gas-phase dissociative electron attachment e⁻ + RuCp(CO) → Ru(CO)⁻ + Cp by ωB97M-V//ωB97X-D3(BJ) (remark: not checked against measurements) → minimum energy thermochemically required for the reaction at 0 K 2.65 eV
4H-carborundum, Mg at the Si position, Si(k) site, total magnetization 1 μ_B (q = -1) and 0 μ_B (q = -2) by HISS (remark: such values missed their lab check) → luminescence band width at 0 K for capture of an electron by the defect with charge -1 0.48 eV, PL FWHM (0 K, hole capture, initial charge -2) 0.42 eV
α-cristobalite SiO2(101) surface with 4.9 single silanol groups per nm², O atom (in Cl3HMoO; bonded to H and Mo; accepting an H bond from O, donating an H bond to O) of the adsorbed product of the step O-MoCl4* + H2O → O-MoCl3(OH)* + HCl (earlier: MoCl5 binds at O-H and loses Cl as HCl), surface coverage 0.61 nm⁻² by r2SCAN+rVV10 (remark: the product may have lower forms) → d_O-H 1.00 Å, d_O-Mo 1.86 Å, length of the hydrogen bond accepted from oxygen, measured between H and the acceptor 1.99 Å, H···O distance of the donated hydrogen bond 1.64 Å, z − z(top heavy atom of the adsorbate-free surface) 1.4 Å
the gas-phase dissociative ionization e⁻ + Ru(CO)(N2) → Ru(CO) + N2⁺ + 2 e⁻ by ωB97M-V//ωB97X-D3(BJ) (remark: not checked against measurements; unsure, as CCSD(T) disagrees) → minimum energy thermochemically required for the reaction at 0 K 16.72 eV